First-principles data

Ta-segregated Cu(001)/TiN(001) coincidence interface, substitutional on Cu (0.8 Å from the interface plane, one solute per 0.83 nm²), 13:9 commensurate cells, misorientation 33.7°, TiN strains 1.5% and 1.5% | r²SCAN (remark: not checked against measurements; an idealized interface, with no sites tried inside the TiN) | segregation energy from a substitutional site in bulk Cu (negative if bound): -1.39 eV
Re-doped Cu Σ5 (310)[001] symmetric tilt grain boundary (fcc), one solute per 0.81 nm² of boundary area | RPBE (remark: the same calculation in r2SCAN missed its lab check) | segregation energy from a substitutional site in bulk Cu (negative if bound) (most stable site): -0.15 eV